Calculated properties

Bi1 Sb1 Te3, sheet by optB88-vdW -> ionization energy 5.44 eV
L12 Fe3Pt [Pm-3m, No. 221], (111) surface, slab thickness = 6.4 Å by PBEsol -> surface energy γ 2.25 J/m²